{"compound": "InGeTe₂", "space_group": "R3̄m", "system": "(112̄0) surface, thickness t = 8.5 Å", "method": "GGA-PBEsol", "D(E) averaged from about 0.2 eV below to about 0.2 eV above E_F [states/eV per atom]": 0.236}
{"compound": "La₄Te₃S", "space_group": "R3̄m", "system": "(112̄0) surface, thickness t = 6.5 Å", "method": "GGA-PBEsol", "specific surface energy [J/m²]": 0.83}
{"compound": "Sc4Ta2B3C", "space_group": "P1", "method": "HSEsol", "D(E) averaged from about 0.4 eV below to about 0.4 eV above E_F [states/eV per atom]": 0.444, "formation energy referenced to the C2/c phases of Sc₂TaC₂ and Sc₂TaB₂ [meV atom⁻¹]": -2.556}
{"compound": "rocksalt GaN", "method": "N12", "calculated largest energy gap near the Fermi level [eV]": 0.839, "calculated electronic gap between occupied and empty levels [eV]": 0.839, "experimental value": "GaN (P63mc): band gap 3.4 eV (bulk)"}
{"compound": "orthorhombic SiAs₂", "system": "isolated sheet, 1 layer thick", "method": "GW (G₀W₀@r²SCAN)", "calculated minimum direct band gap [eV]": 2.621}
{"compound": "Ag₆Sn₅", "space_group": "C2/m", "method": "HSE", "D(E) averaged from about 0.4 eV below to about 0.4 eV above E_F [states/eV per atom]": 0.309}
{"compound": "VWPd₄", "space_group": "P4/mmm", "system": "(110) surface, thickness t = 7.7 Å", "method": "LDA", "remark": "doubtful: it includes the strain energy of another functional's geometry", "specific surface energy [J/m²]": 2.69}
{"compound": "SrScPt₂Ga₂", "space_group": "P3̄m1", "system": "(112̄0) surface, thickness t = 8.8 Å", "method": "GGA-PBEsol", "specific surface energy [J/m²]": 1.33}